HSE06 on r2SCAN geometries gives a Ga atom (bonded to 5 O; to 4 O without the defect; 2.93 Å from the defect) at interstitial H (charge -1; as a hydroxyl; nearest metals Ga at 2.3 Å, Ga at 2.5 Å, Ga at 2.6 Å, Ga at 2.9 Å and Ga at 3.2 Å) in Ga2O3 (amorphous) (remark: such values missed their lab check; a learned potential made the glass; metals trap two of the electrons, and in HSE06 such forms are almost never as stable as charge +1; includes a lasting rearrangement of the glass) a ⁷¹Ga C_Q of 12.1 MHz. HSE06 on r2SCAN geometries gives a Ga atom (bonded to 4 O; 3.76 Å from the defect) at an O vacancy holding one H (charge -1; as H on metal; the missing O was bonded to 1 In and 3 Zn; nearest metals Zn at 1.7 Å, Zn at 1.9 Å, Zn at 2.6 Å, In at 3.1 Å and Ga at 3.3 Å) in amorphous InGaZnO4 (remark: such values missed their lab check; a learned potential made the glass; metals trap two of the electrons, and in HSE06 such forms are almost never as stable as charge +1) a ⁷¹Ga C_Q of 16.5 MHz. LAK on r2SCAN geometries gives a Ga atom (bonded to 4 O at 1.81 to 1.89 Å) (the highest in coupling of 3 such) in a-InGaO (In:Ga = 1:2) (quenched structure 2, no defects) (remark: such values missed their lab check; a learned potential made the glass; the sign means little, as η is near 1) a ⁷¹Ga C_Q of -10.5 MHz. DFT-r2SCAN gives a Ga atom (bonded to 4 O; 3.22 Å from the defect) at interstitial H (charge -1; as H on metal; nearest metals Ga at 1.6 Å, Ga at 2.4 Å, Ga at 2.9 Å, Ga at 3.0 Å and Zn at 3.1 Å) in a-GaZnO (Ga:Zn = 5:1) (remark: such values missed their lab check; a learned potential made the glass; usually not the lowest form at this charge; the sign means little, as η is near 1) a ⁷¹Ga C_Q of 15.4 MHz and an EFG asymmetry parameter η of 0.95. LAK on r2SCAN geometries gives a Ga atom (bonded to 4 O; 2.88 Å from the defect) at an O vacancy holding one H (charge +1; as H on metal; the missing O was bonded to 1 Ga and 3 Zn; nearest metals Zn at 1.7 Å, Zn at 1.9 Å, Zn at 2.2 Å, Ga at 2.9 Å and Zn at 2.9 Å) in amorphous indium gallium zinc oxide with an atomic ratio of In:Ga:Zn = 1:3:6 (remark: such values missed their lab check; a learned potential made the glass) a ⁷¹Ga C_Q of 38.1 MHz. HSE06 on r2SCAN geometries predicts that a Ga atom (neighbours O at 1.90, 1.96, 1.99 and 2.17 Å; H at 1.67 Å; nearest metal Ga at 3.05 Å; 1.67 Å from the defect) at an O vacancy holding one H (charge +1; as H on metal; the missing O was bonded to 1 In and 2 Ga; nearest metals Ga at 1.8 Å, Ga at 2.2 Å, In at 2.5 Å, Ga at 2.8 Å and In at 3.6 Å) in a-InGaO (In:Ga = 1:1) (remark: such values missed their lab check; a learned potential made the glass) has a ⁷¹Ga C_Q of 17.2 MHz and an EFG asymmetry parameter η of 0.85. DFT-r2SCAN predicts that a Ga atom (bonded to 4 O; 3.65 Å from the defect) at an O vacancy (charge +2; the missing O was bonded to 1 In and 3 Zn; nearest metals Zn at 1.9 Å, Zn at 2.1 Å, In at 2.2 Å, Zn at 2.5 Å and Zn at 3.6 Å) in amorphous In-Ga-Zn oxide (In:Ga:Zn = 1:1:4) (remark: such values missed their lab check; a learned potential made the glass) has a ⁷¹Ga C_Q of -13.4 MHz and an EFG asymmetry parameter η of 0.75. DFT-r2SCAN predicts that a Ga atom (bonded to 4 O; 3.45 Å from the defect) at interstitial H (charge -1; as H on metal; nearest metals Ga at 1.6 Å, Zn at 1.8 Å, Zn at 2.8 Å, Ga at 2.9 Å and Ga at 2.9 Å) in a-GaZnO (Ga:Zn = 1:2) (remark: such values missed their lab check; a learned potential made the glass; usually not the lowest form at this charge; the sign means little, as η is near 1) has a ⁷¹Ga C_Q of 6.8 MHz and an EFG asymmetry parameter η of 0.91. HSE06 on r2SCAN geometries predicts that a Ga atom (bonded to 5 O; 3.80 Å from the defect) at an O vacancy (charge +2; the missing O was bonded to 1 In, 1 Ga and 2 Zn; nearest metals Zn at 2.6 Å, Zn at 2.9 Å, Ga at 3.1 Å, In at 3.1 Å and In at 3.4 Å) in amorphous indium gallium zinc oxide with an atomic ratio of In:Ga:Zn = 3:1:2 (remark: such values missed their lab check; a learned potential made the glass; includes a lasting rearrangement of the glass; the sign means little, as η is near 1) has a ⁷¹Ga C_Q of -9.8 MHz. DFT-r2SCAN gives a Ga atom (bonded to 4 O; 3.50 Å from the defect) at an O vacancy holding one H (charge +1; as H on metal; the missing O was bonded to 3 Ga; nearest metals Ga at 1.7 Å, Ga at 2.0 Å, Ga at 2.2 Å, Ga at 3.5 Å and Ga at 3.5 Å) in amorphous indium gallium zinc oxide with an atomic ratio of In:Ga:Zn = 1:3:2 (remark: such values missed their lab check; a learned potential made the glass; the sign means little, as η is near 1) a ⁷¹Ga C_Q of 18.8 MHz and an EFG asymmetry parameter η of 0.93. HSE06 on r2SCAN geometries predicts that a Ga atom (bonded to 4 O; 3.54 Å from the defect) at an O vacancy holding one H (charge -1; as H on metal; the missing O was bonded to 3 In and 1 Zn; nearest metals Ga at 1.6 Å, In at 1.7 Å, In at 2.4 Å, Zn at 3.0 Å and In at 3.6 Å) in amorphous In-Ga-Zn oxide (In:Ga:Zn = 2:1:1) (remark: such values missed their lab check; a learned potential made the glass; metals trap two of the electrons, and in HSE06 such forms are almost never as stable as charge +1) has a ⁷¹Ga C_Q of -11.8 MHz. DFT-r2SCAN predicts that a Ga atom (bonded to 4 O; 2.82 Å from the defect) at an O vacancy holding two H (charge +2; as one H on metal and a hydroxyl; the missing O was bonded to 2 In and 2 Ga; nearest metals Ga at 1.8 Å, Ga at 2.2 Å, In at 2.4 Å, In at 2.5 Å and Zn at 3.5 Å) in amorphous indium gallium zinc oxide with an atomic ratio of In:Ga:Zn = 4:2:3 (remark: such values missed their lab check; a learned potential made the glass; the sign means little, as η is near 1) has a ⁷¹Ga C_Q of 8.4 MHz and an EFG asymmetry parameter η of 0.90. HSE06 on r2SCAN geometries gives a Ga atom (bonded to 4 O; 3.29 Å from the defect) at an O vacancy holding one H (charge -1; as H on metal; the missing O was bonded to 1 Ga and 3 Zn; nearest metals Ga at 1.5 Å, Zn at 1.7 Å, Zn at 1.8 Å, Zn at 2.0 Å and Ga at 3.3 Å) in amorphous Ga-Zn oxide (Ga:Zn = 1:1) (remark: such values missed their lab check; a learned potential made the glass; metals trap two of the electrons, and in HSE06 such forms are almost never as stable as charge +1) a ⁷¹Ga C_Q of -26.1 MHz. HSE06 on r2SCAN geometries gives a Ga atom (bonded to 5 O; 3.71 Å from the defect) at interstitial H (charge +1; as a hydroxyl; nearest metals Ga at 2.3 Å, Ga at 2.5 Å, Zn at 2.6 Å, In at 2.7 Å and Zn at 3.2 Å) in amorphous indium gallium zinc oxide with an atomic ratio of In:Ga:Zn = 2:2:1 (remark: such values missed their lab check; a learned potential made the glass) a ⁷¹Ga C_Q of 17.1 MHz. DFT-r2SCAN predicts that a Ga atom (bonded to 4 O; 3.76 Å from the defect) at an O vacancy (charge 0; the missing O was bonded to 2 In and 2 Zn; nearest metals Zn at 1.7 Å, In at 1.7 Å, In at 2.3 Å, Zn at 3.0 Å and Ga at 3.5 Å) in amorphous In-Ga-Zn oxide (In:Ga:Zn = 1:1:2) (remark: such values missed their lab check; a learned potential made the glass; the structure isn't a minimum in HSE06) has a ⁷¹Ga C_Q of -11.5 MHz and an EFG asymmetry parameter η of 0.26.